formula, space group, case, measured, theory, remark, result
tetragonal In3Ga2P5(100) surface, I-4m2, slab thickness = 6.1 Å, -, DFT-PBE, -, γ_surf 0.67 J m-2
wurtzite aluminium arsenide(10-10) surface, -, slab thickness = 13.8 Å, AlAs (F-43m): ionisation energy 6 eV, DFT (LDA), -, E_vac − E_VBM 5.51 eV
Ba2SrTi3O9, Pm, "neutral Ti-on-Ba antisite (site 2 of 2), 30-atom cell", -, optB88-vdW, "doubtful: the moment doesn't fit the electron count, so bands are partly filled on this k-mesh", net spin magnetic moment per cell 1.746 Bohr magnetons; maximum local spin moment 0.950 Bohr magnetons
tetragonal indium monobismuthide, P4/nmm, -, -, DFT-PBE, doubtful, DOS near EF (about ±0.2 eV) 0.287 states/eV per atom
orthorhombic TiPtSi2(100) surface, Pmn21, slab thickness = 8.1 Å, -, DFT (LDA), -, work function φ 4.67 eV
chalcopyrite CGSe, -, -, formation enthalpy -316.6 kJ/mol, DFT-PBE, doubtful: it includes the strain energy of another functional's geometry, heat of formation -0.47 eV/atom
monoclinic AgP2SbSe6, C2, -, -, DFT-PBE, doubtful, harmonic mean of the directional hole effective masses 1.181 m0
Zn2SSe, P3m1, "(11-20) surface, 7.8 Å film", -, DFT (LDA), -, conduction band minimum below the vacuum level 3.67 eV